Simulation summary

At the r²SCAN level, Co at the Σ5 symmetric tilt grain boundary on the (310) plane with [001] tilt axis in fcc Rh (solute coverage of one atom per 0.91 nm²) (remark: this method missed its lab check) shows a segregation energy from a substitutional site in bulk Rh (negative if bound) (most stable site) of -0.13 eV.

At the HSE06 level, the point defect Y_In in bixbyite In2O3 (space group Ia-3) (charge +1, spin 1/2, on the In site with 6 O at a mean 2.19 Å, about C2 symmetry, nucleus: O with 3 In at 2.15 to 2.26 Å, with the most spin, mean of 2 alike) shows a net p spin on the atom (in its PAW sphere) of 0.397 electrons.

According to B2GP-PLYP-D3(BJ)//ωB97X-D3(BJ), the gas-phase ion-pair formation e⁻ + IrCp(CO)(SMe2) → IrCp(SMe2)⁻ + CO⁺ + e⁻ (remark: not checked against measurements) has a thermochemical threshold energy at 0 K of 16.43 eV.

At the r2SCAN+rVV10 level, AlN (wurtzite), Mg content 16.7% and Ta content 8.33% of cation sites ((0001) film, biaxial strain ε = -2%, one Al36Mg8Ta4N48 quasirandom cell, lowest-lying unconstrained +P to −P path found, 48 f.u.) shows a volume per cation site (at the transition state) of 21.80 Å³, a c/a ratio (at the transition state) of 1.664 and a calculated band gap (at the transition state) of 2.14 eV.

According to ωB97X-D3(BJ), the reactant complex of the gas-phase ligand exchange AlF3 + SiH3N(CH3)2 → Al(N(CH3)2)F2 + SiH3F (singlet) has a Al-F distance (bond that the reaction breaks) of 1.67 Å, a Al-F Mayer bond order (bond that the reaction breaks) of 1.04, a Si-N distance (bond that the reaction breaks) of 1.80 Å, a Si-N Mayer bond order (bond that the reaction breaks) of 0.89, a Al-N distance (bond that the reaction forms) of 1.98 Å and a Al-N Mayer bond order (bond that the reaction forms) of 0.59.

At the ωB97M-V//ωB97X-D3(BJ) level, gaseous CF3CF2CH2O (remark: not checked against measurements) shows an adiabatic ionization energy (the cation is rearranged) of 7.76 eV.

At the harmonic transition-state theory on rev-vdW-DF2 level, the reaction CuCl* + Al* → AlCl* + Cu* on Al-terminated θ-CuAl2(001) precovered with 15.7 Al per nm² (1.46 nm² of surface per periodic cell) (remark: this method missed its lab check on clean surfaces' barriers; the surface itself rearranges; an adsorbed state may be short-lived; the barrier may be too low, as DFT didn't follow the whole path; only an estimate, as no saddle converged) shows a log10 of the backward rate constant in s⁻¹ (300 °C, per site at unit coverages) of 5.4.

At the r²SCAN level, a Zn atom (bonded to 4 O; 3.35 Å from the defect) at an O vacancy (charge 0; the missing O was bonded to 1 In, 1 Ga and 1 Zn; nearest metals Ga at 1.5 Å, Zn at 1.6 Å, In at 2.2 Å, Zn at 3.3 Å and Zn at 3.4 Å) in In-Ga-Zn oxide (amorphous, 2:1:2 metal atomic ratio) (remark: not checked against measurements; a learned potential made the glass; with the core hole its sign may differ) shows an initial-state Zn 1s binding-energy shift (relative to its element's mean in the defect-free film) of 0.85 eV and an initial-state Zn 1s binding-energy shift (relative to the same atom without the defect) of 0.12 eV.